## diamond cubic Si [Fd-3m], Au on Si's site next to interstitial O, charge 0, spin 1/2, about Cs symmetry, nucleus: Si with 1 O at 1.62 Å, 2 Si at 2.33 Å and 1 Au at 2.42 Å, 3.99 Å from the atom with the most spin
HSE06 results
remark: the isotropic part lacks core polarization
²⁹Si Fermi contact term: 13.1 MHz
anisotropic part b of the silicon-29 hyperfine interaction (where A∥ = a + 2b): 0.74 MHz